* wurtzite tin carbide(11-20), film thickness: 8.9 Å, termination: H: HSE06@PBE electron affinity 2.06 eV